Simulation summary

- ordered Hg$_{0.75}$Cd$_{0.25}$ in P6$_3$/m: DFT (r2SCAN) V/N 25.1 Å³/atom
- AlHF$_2$ in P$\bar{1}$: DFT (r2SCAN) V/N 10.1 Å³/atom
- Ni$_9$Ca$_2$Sr in R$\bar{3}$m: DFT (r2SCAN) V/N 14.6 Å³/atom
- NiW$_9$C$_8$ in P$\bar{6}$m2: DFT (r2SCAN) V/N 10.8 Å³/atom